We ran r2SCAN meta-GGA on Cs₂Ag₂SiC₃ (Pmm2, #25) and found that its V/N is 33.8 A^3/atom.